First-principles data

We ran LAK on r2SCAN geometries on In$_2$O$_3$ (space group Ia-3) with 6.25% of the In atoms replaced by Lu (1.9×10²¹ cm⁻³) (periodic array of neutral dopants, site beside 6 O, at the undoped r2SCAN lattice, site symmetry 2, no spin-orbit coupling) (remark: not checked against measurements; another form is close in energy, and other methods may prefer it) and found that its number of free carriers each dopant contributes to the host bands is 0.00.

We ran HSE06 on r2SCAN geometries on 3C-SiC (space group F-43m) doped with 3.0×10²¹ cm⁻³ In occupying 6.25% of the C sites (periodic array of neutral dopants, at the undoped r2SCAN lattice, no spin-orbit coupling) (remark: not checked against measurements; one dopant per cell can't show mixed charge states) and found that its number of free carriers each dopant contributes to the host bands is 0.00.

When R3m InGaZnO$_4$ with 25% of the Ga atoms replaced by B (3.1×10²¹ cm⁻³) (crystal with Ga and Zn in separate layers, periodic array of neutral dopants, at the undoped r2SCAN lattice, site symmetry 3m, no spin-orbit coupling) is calculated with HSE06 on r2SCAN geometries (remark: not checked against measurements), the number of free carriers each dopant contributes to the host bands is 0.00, the computed bandgap of the undoped material is 2.996 eV and the computed bandgap from the top of the filled bands to the bottom of the empty bands in the doped cell, on the sampled k-mesh is 2.527 eV.

We ran LAK on r2SCAN geometries on 4H-SiC (P63mc) doped with aluminum to 1.3×10²¹ cm⁻³ (2.78% of the carbon sites) (periodic array of neutral dopants, site beside 4 Si (quasi-cubic), at the undoped r2SCAN lattice, site symmetry 3m, no spin-orbit coupling) (remark: not checked against measurements; another form is close in energy, and other methods may prefer it; one dopant per cell can't show mixed charge states) and found that its number of free carriers each dopant contributes to the host bands is 0.00.

We ran HSE06 on r2SCAN geometries on 4H-SiC (P63mc) doped with germanium to 3.0×10²¹ cm⁻³ (6.25% of the silicon sites) (periodic array of neutral dopants, site beside 4 C (hexagonal), at the undoped r2SCAN lattice, site symmetry 3m, no spin-orbit coupling) (remark: not checked against measurements; another form is close in energy, and other methods may prefer it) and found that its number of free carriers each dopant contributes to the host bands is 0.00.

When R3m InGaZnO$_4$ with 25% of the Ga atoms replaced by Lu (3.1×10²¹ cm⁻³) (crystal with Ga and Zn in separate layers, periodic array of neutral dopants, at the undoped r2SCAN lattice, no spin-orbit coupling) is calculated with LAK on r2SCAN geometries (remark: not checked against measurements), the number of free carriers each dopant contributes to the host bands is 0.00.

When C-substituted Ge (Fd-3m, dopant site fraction 3.12%, dopant density 1.4×10²¹ cm⁻³) (periodic array of neutral dopants, at the undoped r2SCAN lattice, no spin-orbit coupling, conduction band edge taken at L) is calculated with LAK on r2SCAN geometries (remark: not checked against measurements), the number of free carriers each dopant contributes to the host bands is 0.00.

We ran HSE06 on r2SCAN geometries on 3C-SiC (space group F-43m) doped with 3.0×10²¹ cm⁻³ N occupying 6.25% of the Si sites (periodic array of neutral dopants, at the undoped r2SCAN lattice, site symmetry 3m, no spin-orbit coupling) (remark: not checked against measurements; one dopant per cell can't show mixed charge states) and found that its number of free carriers each dopant contributes to the host bands is 0.00.